LDA predicts that YAl3O6 [R-3] has an electron effective mass of 0.44 electron masses.
BEEF-vdW predicts that V6CN2 [P312] has a density of states within about 0.2 eV of the Fermi level of 0.530 states/eV per atom.